First-principles data

SrMnGaP (P4/nmm) by r2SCAN+rVV10 => unscreened plasma energy of free electrons 4.83 eV, least unscreened plasma energy over polarisations 0.68 eV, lowest plasmon 14.17 eV, plasmonic quality −ε1/ε2 at 633 nm 0.48, sunlight absorbed by an opaque piece 44 %, daylight through a 10 nm film 54 %
Ba2Zn4SnSi3 (P4mm) by r2SCAN => nearest neighbours (Si–Si) 2.43 Å, nearest neighbours (Zn–Si) 2.60 Å, nearest neighbours (Sn–Si) 2.70 Å, nearest neighbours (Ba–Zn) 3.38 Å
Ti3Au2Ga (P4/mmm) by r2SCAN => sizes of spin moments (with spin-orbit coupling, Ti) 0.75 μB, net spin moment (with spin-orbit coupling) 0.74 μB per formula unit
Y3Co4Ge4 (I-43m) by r2SCAN => calculated band gap 0.00 eV
Y5Pt3 (P63/mcm) by r2SCAN => resistivity times mean free path along worst axis 29.8 ×10⁻¹⁶ Ω m²
AcNiPuO6 (P312) by r2SCAN+U => electron mass (in the ab plane) 28 m_e, electron mass (along c) 42 m_e
YRu2IrB (P4/mmm) by r2SCAN => states at Fermi level with spin-orbit coupling 0.58 per eV per atom, cohesive energy with spin-orbit coupling 6.26 eV/atom
Mg2TaRh5B2 (P4/mbm) by r2SCAN => states at the Fermi level per eV per atom of its element (Ta 5d) 0.23, states at the Fermi level per eV per atom of its element (Rh 4d) 0.29, states at the Fermi level per eV per atom of its element (B 2p) 0.16
AgCuIn2Te2Se2 (C2) by r2SCAN+rVV10 shifted to the HSE06 gap => refractive index at long wavelengths 3.08, electronic permittivity 9.50, refractive index at 589 nm 3.48, birefringence at long wavelengths 0.068, birefringence at 589 nm 0.121, onset of direct absorption at 1 per μm 0.83 eV
K3Hg11 (Immm) by r2SCAN => states at the Fermi level per eV per atom of its element (Hg 5d) 0.004
PaVCo2H6 (R-3m) by HSE06 => calculated gap of one spin 0.66 eV
RbNaLi6Si2O8 (C2/m) by r2SCAN => calculated band gap 5.62 eV
SnSbS2Br (P21/m) by r2SCAN+rVV10 => formation energy -0.44 eV per atom
K2BaCd2Te4 (C2/m) by r2SCAN+rVV10 => energy above hull 22 meV/atom, cohesive energy 3.00 eV/atom, density 4.67 g/cm³, formation energy with spin-orbit coupling -1.130 eV/atom
Mn2NbTe3 (P21/m) by r2SCAN+rVV10 => electrons per atom (filled shells, Mn 3d) 5.6, band centre from the valence band top (filled shells, Mn 3d) -3.34 eV, electrons per atom (filled shells, Nb 4d) 4.3, band centre from the valence band top (filled shells, Nb 4d) -2.47 eV, electrons per atom (filled shells, Te 5s) 1.8, band centre from the valence band top (filled shells, Te 5s) -11.76 eV
MnNi3 (Cmmm) by r2SCAN => resistivity times mean free path along worst axis 8.30 ×10⁻¹⁶ Ω m², spin polarisation of current 35 %
Na3CoO3 (P-1) by r2SCAN+U shifted to the HSE06 gap => refractive index at long wavelengths 1.75, electronic permittivity 3.07, refractive index at 589 nm 1.81, birefringence at long wavelengths 0.190, birefringence at 589 nm 0.226, Abbe number 15
CuMnBr4 (P2) by HSE06 => calculated least direct gap 1.12 eV
La5V2O12 (C2) by r2SCAN+U shifted to the HSE06 gap => refractive index at 589 nm (along c) 2.06, refractive index at 589 nm (along b) 2.11, refractive index at 589 nm (perpendicular to the bc plane) 2.21
Rh3PdSn2 (Pmc21) by r2SCAN => field gradient Vzz (Pd) -4.60 ×10²¹ V/m², field gradient's asymmetry (Pd) 0.14, quadrupole coupling size (Pd) 73.4 MHz, highest NQR line (Pd) 21.9 MHz
Zr3Ti2In3 (P63/mcm) by r2SCAN => site moments (Zr) 0.03 μB, site moments (Ti) 0.70 μB
Cs2BH4 (P21/m) by r2SCAN+rVV10 => electrons per atom (filled shells, Cs 5p) 6.0, band centre from the Fermi level (filled shells, Cs 5p) -11.19 eV, electrons per atom (filled shells, B 2p) 2.8, band centre from the Fermi level (filled shells, B 2p) -5.96 eV, electrons per atom (filled shells, H 1s) 1.0, band centre from the Fermi level (filled shells, H 1s) -7.07 eV
Pt4AgZn5 (P4/mmm) by r2SCAN => states at Fermi level with spin-orbit coupling 0.22 per eV per atom
SrSnOSe (Pnma) by r2SCAN+rVV10 => bulk modulus 31 GPa
K4PaPu3S8 (R-3m) by r2SCAN+rVV10 => formation energy -1.93 eV per atom
K2Cu2PuSe4 (C2/m) by r2SCAN+rVV10 => mean Bader basin volume (K) 21.0 Å³, mean Bader basin volume (Cu) 14.1 Å³, mean Bader basin volume (Pu) 19.7 Å³, mean Bader basin volume (Se) 32.5 Å³
La2Pt4GaSi3 (P-4m2) by r2SCAN => interband ε2 (0.5 eV) 68, interband ε2 (0.75 eV) 45, interband ε2 (1 eV) 31, interband ε2 (1.25 eV) 25, interband ε2 (1.5 eV) 16, interband ε2 (2 eV) 12
Rb2NaBO3 (C2) by r2SCAN => hole mass (at 3° from the normal to the bc plane) 33 m_e
Pd2Au5In (Pbam) by r2SCAN => permittivity at 633 nm (ε1) -8.7, permittivity at 633 nm (ε2) 12
Li6AmO6 (R-3m) by r2SCAN => electron density of states mass 23 m_e, effective density of conduction states at 300 K 2.7e+21 per cm³, distance to the next conduction band of its spin 0.95 eV, hole mass 30 m_e, hole density of states mass 15 m_e, effective density of valence states at 300 K 1.5e+21 per cm³
RaCa2As2 (P-3m1) by r2SCAN+rVV10 => field gradient Vzz (Ra) -5.47 ×10²¹ V/m², field gradient's asymmetry (Ra) 0.00, field gradient Vzz (Ca) 1.18 ×10²¹ V/m², field gradient's asymmetry (Ca) 0.00, quadrupole coupling size (Ca) 1.17 MHz, highest NQR line (Ca) 0.250 MHz
Zr4InSnN2 (P-6m2) by r2SCAN => elastic constant (C11) 241 GPa, elastic constant (C12) 77.3 GPa, elastic constant (C13) 107 GPa, elastic constant (C33) 245 GPa, elastic constant (C44) 92.4 GPa